compound; symmetry; method; result
ZnCo3F8; C222; r2SCAN+U; "one-dimensional rms displacement of Zn atoms at 0 K 0.045 Å; one-dimensional rms displacement of Co atoms at 0 K 0.044 Å; one-dimensional rms displacement of F atoms at 0 K 0.063 Å"
LaRu2Ge2; I4/mmm; r²SCAN; "one-dimensional rms displacement of La atoms at 0 K 0.037 Å; one-dimensional rms displacement of Ru atoms at 0 K 0.034 Å; one-dimensional rms displacement of Ge atoms at 0 K 0.037 Å"
tavorite LiFe(SO4)F; P-1; r2SCAN+U; "one-dimensional rms displacement of Li atoms at 0 K 0.091 Å; one-dimensional rms displacement of Fe atoms at 0 K 0.045 Å; one-dimensional rms displacement of S atoms at 0 K 0.043 Å; one-dimensional rms displacement of O atoms at 0 K 0.064 Å; one-dimensional rms displacement of F atoms at 0 K 0.064 Å"
CuUO4 (copper(II) uranate); P21/c; r²SCAN; "one-dimensional rms displacement of Cu atoms at 0 K 0.042 Å; one-dimensional rms displacement of U atoms at 0 K 0.026 Å; one-dimensional rms displacement of O atoms at 0 K 0.061 Å"
LaCr(PO4)2; P-3; r2SCAN+U; "one-dimensional rms displacement of La atoms at 0 K 0.039 Å; one-dimensional rms displacement of Cr atoms at 0 K 0.036 Å; one-dimensional rms displacement of P atoms at 0 K 0.039 Å; one-dimensional rms displacement of O atoms at 0 K 0.058 Å"
KFeS2 (potassium iron disulfide); C2/c; r²SCAN; "one-dimensional rms displacement of K atoms at 0 K 0.071 Å; one-dimensional rms displacement of Fe atoms at 0 K 0.048 Å; one-dimensional rms displacement of S atoms at 0 K 0.061 Å"
SrMg; Pm-3m; r²SCAN; "one-dimensional rms displacement of Sr atoms at 0 K 0.052 Å; one-dimensional rms displacement of Mg atoms at 0 K 0.077 Å"
maricite-type sodium iron(II) phosphate; -; r2SCAN+U; "one-dimensional rms displacement of Na atoms at 0 K 0.064 Å; one-dimensional rms displacement of Fe atoms at 0 K 0.043 Å; one-dimensional rms displacement of P atoms at 0 K 0.040 Å; one-dimensional rms displacement of O atoms at 0 K 0.057 Å"